| Formula | Symmetry | System | Functional | Remark | Result |
|---|---|---|---|---|---|
| N1 W1 | Pm-3m, #221 | carbon trapped by the nitrogen vacancy, relative to the defect-free crystal, C adjacent to 4 W, CH4 as C source and H2 as by-product, pure N as reservoir for the removed N | r²SCAN | not checked against measurements | solution energy without ZPE correction 3.49 eV; zero-point-corrected energy of solution ΔE_sol 2.95 eV |
| Ni3Si | Pm-3m | Zn migration by the vacancy mechanism, on Ni's site, paired with a vacancy of Ni | r²SCAN | not checked against measurements; an upper bound; activation energies built on it missed their lab check | migration barrier in all three dimensions 1.12 eV; energy of the highest solute–vacancy exchange transition state above the lowest-energy solute–vacancy pair 0.68 eV |
| gaseous SbH(iPr)2 | - | name: hydridodiisopropylantimony | binary-encounter-Bethe (BEB) theory on G0W0 levels//ωB97X-D3(BJ) | not checked against measurements | electron-impact TICS at 10 eV 0.501 Å²; electron-impact TICS at 12 eV 1.54 Å²; electron-impact TICS at 15 eV 4.24 Å²; electron-impact TICS at 20 eV 9.80 Å²; electron-impact TICS at 30 eV 17.4 Å²; electron-impact TICS at 50 eV 22.9 Å² |
| a-In–Ga–Zn–O with cation ratio In:Ga:Zn = 2:1:1 | - | O atom (bonded to 2 In and 2 Zn; 2.81 Å from the defect) at interstitial H (charge +1; as a hydroxyl; nearest metals Zn at 2.5 Å, In at 2.6 Å, Zn at 2.7 Å, Ga at 2.9 Å and Zn at 2.9 Å) | HSE06 on r2SCAN geometries | such values missed their lab check; a learned potential made the glass; includes a lasting rearrangement of the glass | C_Q(¹⁷O) 3.05 MHz |
| Si1 Ti1 | Pnma, #62 | vanadium diffusing by the vacancy mechanism, substituting for Ti, with an Ti vacancy partner, cell setting b < c < a | RPBE on r2SCAN geometries | not checked against measurements | solute–vacancy binding enthalpy at 0 K (positive when the pair is bound) 0.15 eV |
| cubic GaAs | - | S–Ga complex (S_As–Ga_As), q = +1, S = 1, approx. Cs point group | DD-PBE0 on HSE06 geometries | the ground state is unsure | total spin-up minus spin-down population of the As atoms 0.86 electrons; total spin-up minus spin-down population of the Ga atoms 1.14 electrons; total spin-up minus spin-down population of the S atoms 0.00 electrons |
| Si-O bond breaking by F⁻(aq) in SiO2 modeled as a Si(OSiH3)(OH)2-OSiH3 cluster | - | 1 M etchant, 2 more waters treated explicitly, associative channel | ωB97M-V/SMD//B3LYP-D4 | this method missed its lab check | ΔG‡ at 25 °C (maximum rise in G from the reactants or any prior minimum) 50.7 kJ mol⁻¹; per-bond log10 TST rate (rate in s⁻¹) for 1 M etchant at T = 25 °C 3.9; common logarithm of the per-bond second-order rate constant k_2 in L mol⁻¹ s⁻¹ (Eyring theory, 25 °C, infinite dilution) 3.9 |
| Zn-on-Si substitutional defect near the amorphous SiO2/amorphous InGaZnO4 heterointerface | - | 0.8 Å into the amorphous SiO2 from interface 2, at a site bonded to 4 O, Fermi level at the VBM of amorphous InGaZnO4, against hcp Zn and Si | HISS | one site in one model; includes a wider rearrangement of the stack; not converged with the cell's size; a hybrid's energy for a metal is a doubtful reference; not checked against measurements | E_f (q = 0) 7.32 eV; E_f (q = -1) 9.81 eV; E_f (q = -2) 12.00 eV |
| β-Si3N4(0001) (NH2: 6.0/nm², NH: 6.0/nm²) | - | reaction N-Ti(NMe2)3* + NH3 + NH3 → N-Ti(NH2)(NMe2)2* + HNMe2 + NH3 (co-reactant's ligand exchange; following N-H* + Ti(NMe2)4 → N-Ti(NMe2)3* + HNMe2; the grafted Ti is bonded to one NH of the surface), calculated in a cell of 1.50 square nanometers | r2SCAN+rVV10 | - | outward dipole of the supercell after the reaction and removal of any gaseous by-product, minus that of the pre-reaction surface -0.07 e Å |
| wurtzite ZnO (0001) slab model (space group P63mc, 6 cation layers, no substrate) | - | 2×2 slab, positive and negative faces covered with OH⁻ and H⁺, respectively, at 1 per 36 Å² each | r2SCAN on r2SCAN+rVV10 geometries | not checked against measurements; unsure, as the film's gap is nearly or fully closed in r2SCAN+rVV10; sensitive to the arrangement of H | vacuum level offset ΔE_vac (positive polar face minus negative polar face) -3.84 eV |
| zinc- and zirconium-codoped wurtzite GaN, with 16.7% and 16.7% of cation sites occupied, respectively | - | uniform switching path through layered-hexagonal, (0001) film, ε_biax = -2%, one quasirandom Ga32Zn8Zr8N48 cell | GGA-PBEsol | not checked against measurements | ΔE_sw (switching barrier) 433.9 meV per formula unit; energy of the switched state referenced to the as-built state, dopants staying on the same sites -3.9 meV per formula unit; spontaneous polarization P_s (half the switched charge along c) 131.3 μC cm⁻² |
| CH3NH on Al/Cu-terminated θ-CuAl2(101) | - | - | rev-vdW-DF2 | this method missed its lab check | formation energy taking CH4(g), NH3(g) and H2(g) as reference states -0.05 eV |
| pseudomorphic Al0.25Ga0.75As on GaAs(001) | - | Al atom (bonded to 1 H at 1.70 Å and 4 As at 2.44 to 2.76 Å; bonded to the added H; 3.9 Å into the Al0.25Ga0.75As from the interface) at interstitial H (charge -1; 4.8 Å into the Al0.25Ga0.75As from the interface) in a stack | PBEsol ΔSCF on HSE06 geometries | atoms' shifts narrowly missed their lab check; one small model of the interface; the alloy is an ordered stand-in; the frozen core made Al's shifts 12% off in test molecules | Al 2p chemical shift relative to the same atom in the absence of the defect -0.68 eV; Al 2p chemical shift due to initial-state effects, relative to the same atom in the defect-free system -0.71 eV; final-state contribution to the Al 2p core-level shift relative to the same atom without the defect 0.03 eV |
| α-cristobalite SiO2(101) with 4.9 single silanols per nm² | - | C atom (in CH3AlClO3; bonded to 2 H, O and Al) of the adsorbed product of the step O-AlMeCl* + O3 → O-AlCl(CH2-OOOH)* (earlier: AlMe2Cl monomer binds at O-H and loses Me as CH4), coverage 0.61 per nm² | r2SCAN ΔSCF on r2SCAN+rVV10 geometries | its lab check passed, but had no case like this; the product may have lower forms | C 1s BE (vs. E_vac of the adsorbate-free surface, one-point calibration to experiment) 291.03 eV |
| amorphous Ga2O3 | - | O atom (bonded to 4 Ga; to 3 Ga without the defect; 3.72 Å from the defect) at interstitial H (charge -1; as a hydroxyl; nearest metals Ga at 2.4 Å, Ga at 2.6 Å, Ga at 3.0 Å, Ga at 3.4 Å and Ga at 3.4 Å) | HSE06 on r2SCAN geometries | such values missed their lab check; a learned potential made the glass; metals trap two of the electrons; includes a lasting rearrangement of the glass | C_Q(¹⁷O) 3.63 MHz |
| a-In–Ga–Zn–O with cation ratio In:Ga:Zn = 5:1:6 | - | In atom (bonded to 6 O; 3.81 Å from the defect) at an O vacancy with one H 2.7 Å away (charge -1; as H on metal; the missing O was bonded to 1 In, 1 Ga and 1 Zn; the metals nearest to the vacant site are Ga at 1.6 Å, Zn at 1.7 Å, In at 2.3 Å, Zn at 3.2 Å and Zn at 3.7 Å) | r²SCAN | not checked against measurements; a learned potential made the glass; it may ionize in a larger cell; metals trap two of the electrons, and in HSE06 such forms are almost never as stable as charge +1; without the cell's charged background, about 0.2 eV higher per unit of positive charge; with the core hole its sign may differ | initial-state In 1s core-level binding energy shift relative to the In average in the defect-free film -0.23 eV; defect-induced initial-state shift in the In 1s binding energy of the same atom -0.29 eV |
| oxygen vacancy near the interface between Al2O3 and In-terminated InAs(001) | - | 1.1 Å into the amorphous Al2O3 from interface 2, the lower cation-terminated (001) face of InAs against Al2O3, at a site bonded to 2 Al + 1 In | TASK | one site in one model; shallow levels aren't counted; a lower structure may be missing | lowest-energy charge state over the entire InAs bandgap 2 e |
| hydroxylated alpha-phase Al2O3 (0001) with 15.3 × 10¹⁴ bridging OH groups per cm² | - | C atom (in a molecule with no bond to the surface; bonded to 3 H and N; one of 4 alike) of intact adsorbed SiMe2(NMe2)2, surface coverage 0.73 nm⁻² | r2SCAN ΔSCF on r2SCAN+rVV10 geometries | its lab check passed, but had no case like this | C 1s BE (vs. E_vac of the adsorbate-free surface, one-point calibration to experiment) 290.25 eV |
| clean TiN(100) surface | - | Si atom (bonded to Ti of the surface) of intact adsorbed SiI4, surface coverage 0.86 nm⁻² | PBEsol ΔSCF on r2SCAN+rVV10 geometries | not checked against measurements; partly dissociated, with a bond stretched by over 18%; at best metastable, as a reacted form is lower | shift in Si 2p3/2 core ionisation energy (binding energy plus adsorbate-free surface work function) relative to silicon attached to 4 I in SiI4 gas -6.11 eV |
| gaseous W(CH3S)Br4 | - | - | ωB97M-V//ωB97X-D3(BJ) | - | 2S+1 (ground state) 2 |
| 3C-SiC | F-43m | vanadium (V, which isn't a vacancy) on Si's site, net spin 1 μB at charge 0 and 2 μB at charge -1 | HSE06 | such energies were too low in their lab check | optical ionization energy (vertical) for electron detrapping from charge -1 0.53 eV; vertical emission energy for radiative hole capture at charge state -1 1.70 eV |
| aqueous-phase Y–O bond scission by HF + H3O⁺ in the Y2O3 model cluster Y(OH)2(H2O)-OY(OH)2(H2O) | - | explicit solvation by 3 extra waters, 1 molar etchant in preassociated form, bond from metal to entering group formed first | ωB97M-V/SMD//B3LYP-D4 | this method missed its lab check; the metal has fewer neighbors than in many solids, so may react far more easily than its film; the metal may hold too few waters; ωB97M-V's barriers on metals are below measured ones; forms with a further bridge, which can be much lower, were left out | lg(k/s⁻¹) per bond from Eyring theory at 25 °C and c(preassociated etchant) = 1 mol/L 5.3 |
| AlN with dual cation substitution by Be (12.5%) and Hf (12.5%) in the layered-hexagonal (h-BN-type) phase, layers held planar | - | no applied stress, one SQS realization with cell contents Al36Be6Hf6N48 | r2SCAN+rVV10 | not checked against measurements | E − E_wz 167.3 meV per formula unit |
| clean GaN(10-10) surface | - | surface Ga atom (bonded to 3 N, and to Cl of the adsorbate; 0.1 Å below the adsorbate-free surface's top heavy atom; one of 2 alike) beside intact adsorbed TiCl4, surface coverage 1.01 nm⁻² | r2SCAN+rVV10 | partly dissociated, with a bond stretched by over 18% | shortest Ga-N bond distance 1.89 Å; largest bonded Ga–N distance 1.97 Å; Ga–Cl(ads) bond length 2.29 Å |